Computed values

Calculations on an N atom (bonded to 4 Ti at 1.98 to 2.09 Å; 2.2 Å from the defect's centre; in the electrode's outer plane) at a Ti vacancy (in the electrode's outer plane) in a stack of amorphous HfO2 sandwiched between TiN(001) electrodes with PBEsol ΔSCF on r²SCAN geometries (remark: atoms' shifts narrowly missed their lab check; one small model of the interface; the stack has a lower, rebuilt form) yield a core-level N 1s binding energy (from the Fermi level, calibrated to one measured line) of 396.22 eV, a core-level N 1s binding-energy shift (relative to the mean line inside the electrode without the defect) of -1.14 eV, an initial-state part of the N 1s shift (relative to the mean line inside the electrode without the defect) of -1.03 eV and a final-state (screening) part of the N 1s shift (relative to the mean line inside the electrode without the defect) of -0.11 eV.
Calculations on the removal of one surface atom as GeBr4(g) on previously adsorbate-free (110) face of rutile-structure GeO2 loaded with 8.4 HBr per square nanometer (surface unit cell of 1.07 nm²) with RPBE//r²SCAN+rVV10 (remark: not checked against measurements; a rebuilt layer, which a real surface needn't reach; an upper bound; sensitive to the slab's thickness) yield a removal energy (at the easiest site found, with any ligands taken from the surface) of -0.94 eV.
Calculations on the gas-phase protolysis Ta(CH3)3Cl2 + N2H4 → Ta(NH2NH)(CH3)2Cl2 + CH4 with CCSD(T)//ωB97X-D3(BJ) (remark: the same calculation in ωB97M-V missed its lab check on activation energies; its basis overbinds saddles with such heavy atoms, so the barrier is probably too low) yield an activation enthalpy at 298 K (from separated reactants, singlet path) of 7.5 kJ/mol.
Calculations on a substitutional Co impurity at the Ga site (CoGa) in Ga3AlP4 (P-43m, #215) (ordered alloy) with DD-RSH-CAM yield a distance from the Co atom to its nearest neighbour, P (charge 0) of 2.38 Å, a displacement of the Co atom from the lattice site (charge 0) of 0.01 Å, a distance from the Co atom to its nearest neighbour, P (charge -1) of 2.39 Å and a displacement of the Co atom from the lattice site (charge -1) of 0.00 Å.
Calculations on hydrolytic Si–N scission mediated by aqueous NH3 in a Si(OH)3-NHSi(OH)3 cluster representing silicon nitride (associative pathway, 3 additional explicit waters, etchant concentration 1 mol/L) with ωB97M-V/C-PCM//B3LYP-D4 (remark: this method missed its lab check) yield a Gibbs energy of the reactant complex relative to the separated reactants (25 °C) of 12.8 kJ/mol, a Gibbs energy of the first transition state relative to the separated reactants (Si-O forms and H transfer, 25 °C) of 60.8 kJ/mol, a Gibbs energy of the first intermediate relative to the separated reactants (adduct, 25 °C) of 43.0 kJ/mol, a Gibbs energy of the second transition state relative to the separated reactants (H transfer, 25 °C) of 67.6 kJ/mol, a Gibbs energy of the second intermediate relative to the separated reactants (adduct, 25 °C) of 28.2 kJ/mol and a Gibbs energy of the third transition state relative to the separated reactants (Si-N breaks, 25 °C) of 29.0 kJ/mol.
With CCSD(T)//ωB97X-D3(BJ), we obtain for the gas-phase dissociative ionization e⁻ + MnCp(NH2) → Mn(NH2) + Cp⁺ + 2 e⁻ (remark: not checked against measurements; a ground state's spin is unsure) a thermochemical threshold energy at 0 K of 11.92 eV.
With HISS, we obtain for a C dangling bond (backed by three Si) with N in place of the C near the interface of SiO2 on the polar faces of 4H-SiC (0.9 Å into the 4H-SiC from interface 2, the C face, (000-1), of 4H-SiC against SiO2) (remark: one site in one model; not checked against measurements) a passivation reaction energy (negative if exothermic) exchanging atoms with N2 molecules and graphite (Fermi level at mid-gap of 4H-SiC) of -3.27 eV.
With HSE06 on r²SCAN geometries, we obtain for an O atom (bonded to 1 Ga and 2 Zn; 1.90 Å from the defect) at interstitial H (charge +1; as a hydroxyl; nearest metals Zn at 2.4 Å, Zn at 2.5 Å, Zn at 2.6 Å, Zn at 2.6 Å and Ga at 2.8 Å) in amorphous oxide of Ga and Zn in the atomic ratio 1:5 (remark: such values missed their lab check; a learned potential made the glass) a quadrupole coupling C_Q of ¹⁷O of 5.19 MHz.
Calculations on an O atom (bonded to H and Si, and to Ir of the surface; donating an H bond to O) of intact adsorbed SiMe3(OH) on Ir(111), with a quarter layer of O in fcc hollows (2×2) (coverage 0.98 per nm²) with r²SCAN+rVV10 yield a bond length O-H of 0.97 Å, a bond length O-Si of 1.71 Å, a bond length O-Ir (to the surface) of 2.20 Å, a hydrogen-bond length from H to its acceptor (donated to O) of 2.09 Å and a height above the adsorbate-free surface's top heavy atom of 1.0 Å.
With DFT-PBEsol, we obtain for diffusion of the interstitial F along the Σ5 (210)[001] symmetric tilt grain boundary in L12 Al3Sc (remark: not checked against measurements; some host atoms leave their sites in the lowest form) a migration barrier (along [001]) of 0.52 eV, a migration barrier (along [1-20]) of 0.78 eV, a migration barrier in the easiest direction minus the bulk's of 0.02 eV and a migration barrier in the easiest direction minus the bulk's, plus the segregation energy of -1.10 eV.
With optB88-vdW//rev-vdW-DF2, we obtain for HI adsorbed on Ru(0001) with a precoverage of 2.0 CH2CHCHCH2 nm⁻² (1.02 nm² surface supercell) (remark: the same calculation in rev-vdW-DF2 missed its lab check on clean surfaces; an adsorbed state may be short-lived) a change in adsorption energy from the clean surface (positive if weaker) of 0.07 eV.
Calculations on the reaction Br* + H* → HBr(g) (recombinative desorption) at two top atoms that face each other across a trough (Ge-Br and Ge-H) on otherwise H-saturated Si(110) (surface cell area 1.25 nm²) with RPBE//r²SCAN+rVV10 (remark: not checked against measurements) yield a reaction energy (to the separated products) of 1.96 eV.
With PBEsol with spin-orbit coupling, we obtain for a single CuInP2S6-type layer of AgLaP2Se6 (P↓, relaxed from a polar initial configuration) (remark: not checked against measurements) a valence band maximum relative to the vacuum above (at Γ) of -5.782 eV and a conduction band minimum relative to the vacuum above (at Γ) of -4.210 eV.
With r²SCAN+rVV10, we obtain for the reaction O-WCl5* + H2O → O-WCl4(OH)* + HCl (co-reactant's ligand exchange; following O-H* + WCl6 → O-WCl5* + HCl; the grafted W is bonded to one O of the surface) on α-cristobalite SiO2(101) with 4.9 single silanols per nm² (1.63 nm² cell) a zero-point correction to the activation barrier (from the adsorbed state) of -0.01 eV, a zero-point correction to the transition-state energy (relative to the separated reactants) of 0.10 eV, a zero-point correction to the adsorption energy before reaction of 0.11 eV and a zero-point correction to the reaction energy (from the separated reactants to the separated products) of -0.06 eV.
Calculations on the band of the antisymmetric Mo-N stretch of NH bonded to three Mo (the lower in wavenumber of 2 such; one mode per cell) at the reacting site after the step NH2* → NH* + H* (earlier: NH2 is adsorbed alone) on bare Mo(110) (1.1 nm² cell) with r²SCAN+rVV10 (remark: not checked against measurements; the product may have lower forms) yield an infrared intensity (per cell, field normal to the surface) of 0.0 km/mol.
With r²SCAN ΔSCF on r²SCAN+rVV10 geometries, we obtain for a surface O atom (bonded to 2 Hf, and to C of the adsorbate; 0.2 Å below the adsorbate-free surface's top heavy atom) beside intact adsorbed CO2 on bare monoclinic HfO2(001) (coverage 0.95 per nm²) (remark: its lab check passed, but had no case like this; the surface is metastable, as it has a lower form) a core-level O 1s binding energy (from the vacuum level of the adsorbate-free surface, calibrated to one measured line) of 538.11 eV, a core-level O 1s binding-energy shift (relative to the substrate's own line) of 2.06 eV, an initial-state part of the O 1s shift (relative to the substrate's own line) of 1.17 eV and a final-state (screening) part of the O 1s shift (relative to the substrate's own line) of 0.89 eV.